DFT results

Formula & Space group & System & Functional & Remark & Defect formation energy [eV] \\
\hline
LaYP$_2$ & P4/mmm, no. 123 & neutral $\mathrm{V_{P}}$ defect (next to 4 La and 2 Y), supercell size: 32 atoms, reference: pure elements & PBEsol & - & 2.85 \\
Zr$_6$CI$_{12}$ & R$\bar{3}$, no. 148 & neutral $\mathrm{V_{I}}$ defect (2-fold site), supercell size: 38 atoms, reference: pure elements & WC & doubtful: it includes the strain energy of another functional's geometry & 3.34 \\
Y4Rh3Bi8 & P-4m2 & neutral Rh-on-Bi antisite (site 3 of 4), 30-atom cell, from the pure elements & LDA & doubtful: it includes the strain energy of another functional's geometry & 2.48 \\
ordered Cd$_{0.4}$Hg$_{0.6}$Te & Cm, no. 8 & neutral $\mathrm{V_{Cd}}$ defect, supercell size: 30 atoms, reference: pure elements & BLYP & doubtful: it includes the strain energy of another functional's geometry & 1.41 \\
MgSc$_4$Ir$_2$Cu & R$\bar{3}$m, no. 166 & neutral $\mathrm{V_{Ir}}$ defect, supercell size: 32 atoms, reference: pure elements & HSE06 & doubtful: it includes the strain energy of another functional's geometry & 3.58 \\
CaZr$_3$N$_4$ & P6$_3$/mmc, no. 194 & neutral $\mathrm{V_{N}}$ defect (next to 6 Zr), supercell size: 48 atoms, reference: pure elements & r2SCAN+SOC & doubtful: it includes the strain energy of another functional's geometry & 3.67 \\
ordered Cd$_{0.25}$Zn$_{0.75}$S$_{0.5}$Te$_{0.5}$ & Pm, no. 6 & neutral $\mathrm{Cd_{i}}$ defect, supercell size: 32 atoms, reference: pure elements & GAM & doubtful: it includes the strain energy of another functional's geometry & 3.29 \\
Hf$_5$C$_3$Sn$_2$ & C2/m, no. 12 & neutral $\mathrm{V_{Sn}}$ defect, supercell size: 30 atoms, reference: pure elements & r2SCAN+SOC & doubtful: it includes the strain energy of another functional's geometry & 2.55 \\
ordered Ga$_{0.75}$Al$_{0.25}$As & R3m, no. 160 & neutral $\mathrm{Ga_{Al}}$ defect (site 2 of 2), supercell size: 48 atoms, reference: pure elements & PET-OMAD-S (machine-learned potential) & - & 0.24 \\
D019 Co$_3$Pt & P6$_3$/mmc, no. 194 & neutral $\mathrm{C_{i}}$ defect, supercell size: 24 atoms, reference: pure elements & PET-OMat-S (machine-learned potential) & - & 0.98 \\
BaRh$_6$Ge$_4$ & P$\bar{6}$m2, no. 187 & neutral $\mathrm{Ge_{i}}$ defect, supercell size: 33 atoms, reference: pure elements & PBEsol & - & 3.14 \\
YHf$_2$Zn$_6$ & P6/mmm, no. 191 & neutral $\mathrm{Zn_{Hf}}$ defect, supercell size: 27 atoms, reference: pure elements & rSCAN & doubtful: it includes the strain energy of another functional's geometry & 1.46 \\
ordered Sn$_{0.375}$Ge$_{0.25}$Si$_{0.375}$ & Pmm2, no. 25 & neutral $\mathrm{Sn_{Ge}}$ defect (site 1 of 2), supercell size: 32 atoms, reference: pure elements & r2SCAN & - & 0.06 \\
Cd$_2$SnO$_4$ & C2/m, no. 12 & neutral $\mathrm{V_{Cd}}$ defect, supercell size: 28 atoms, reference: pure elements & HSE06 & doubtful: it includes the strain energy of another functional's geometry & 5.64 \\
MgGa2SnO6 & P-3m1 & neutral Sn vacancy, 40-atom cell, from the pure elements & LDA & doubtful: it includes the strain energy of another functional's geometry & 10.37 \\
LaAl$_2$Si$_2$ & P$\bar{3}$m1, no. 164 & neutral $\mathrm{N_{i}}$ defect, supercell size: 45 atoms, reference: pure elements & LDA & doubtful: it includes the strain energy of another functional's geometry & -1.34 \\
Ga$_2$AlN$_2$P & P3m1, no. 156 & neutral $\mathrm{V_{Ga}}$ defect (next to 1 N), supercell size: 24 atoms, reference: pure elements & PET-OMAD-S (machine-learned potential) & - & 1.03 \\
FeIr$_4$ZnGa$_2$ & P4/mmm, no. 123 & neutral $\mathrm{V_{Zn}}$ defect, supercell size: 32 atoms, reference: pure elements & SevenNet-l3i5 (machine-learned potential) & doubtful: it relaxed to a cell whose proportions differ from the given one's by over 8% & 1.07 \\
HfZr$_5$N$_6$ & P$\bar{6}$m2, no. 187 & neutral $\mathrm{V_{N}}$ defect (site 1 of 3), supercell size: 48 atoms, reference: pure elements & HSE06 & doubtful: it includes the strain energy of another functional's geometry & 3.49 \\
ordered Sc$_{0.375}$Ga$_{0.375}$Al$_{0.25}$N & P$\bar{4}$, no. 81 & neutral $\mathrm{Ga_{Sc}}$ defect (site 2 of 2), supercell size: 32 atoms, reference: pure elements & PBEsol & - & 2.11 \\
V$_2$Co$_3$NiSi$_6$ & R3m, no. 160 & neutral $\mathrm{v_{Co}}$ defect (site 3 of 3), supercell size: 36 atoms, reference: pure elements & r2SCAN & - & 2.44 \\
Cd$_5$HgTe$_6$ & P1, no. 1 & neutral $\mathrm{V_{Te}}$ defect (site 1 of 6), supercell size: 24 atoms, reference: pure elements & PBEsol & - & 2.51 \\
Co$_2$Cu$_2$Al$_3$ & Cm, no. 8 & neutral $\mathrm{Co_{Al}}$ defect (next to 2 Al, 5 Co and 3 Cu), supercell size: 35 atoms, reference: pure elements & r2SCAN+rVV10 & doubtful: it includes the strain energy of another functional's geometry & 0.48 \\
Sr$_2$PtPd$_3$Ga$_4$ & P$\bar{4}$m2, no. 115 & neutral $\mathrm{Pt_{Ga}}$ defect (site 1 of 3), supercell size: 30 atoms, reference: pure elements & HSE06 & doubtful: it includes the strain energy of another functional's geometry & 0.24 \\